HfOSe (P213)
functional: r2SCAN meta-GGA
formation energy from the elements: -2.61 eV/atom